DFT results

Task: estimate the HSE06 ΔSCF on r²SCAN+rVV10 geometries result for a C atom (bonded to H, C and 2 Co, and to Al of the surface) of intact adsorbed dicobalt hexacarbonyl tert-butylacetylene on clean α-Al2O3(0001) surface (coverage 0.73 per nm²) (remark: not checked against measurements; a bond of the surface opens).
Answer: core-level C 1s binding-energy shift (relative to C bonded to H, C and 2 Co in gaseous CCTBA) 0.17 eV